Task: estimate the HSE06 ΔSCF on r2SCAN geometries result for an O atom (neighbours Ga at 1.82 Å (which has 4 O), Zn at 1.93 Å (4 O), In at 2.11 Å (5 O)) in InGaZnO4 in the amorphous phase (melt-quench model no. 4, without defects) (remark: not checked against measurements; a learned potential made the glass).
Answer: ΔE_B(O 1s) with respect to the pristine-film O average -0.09 eV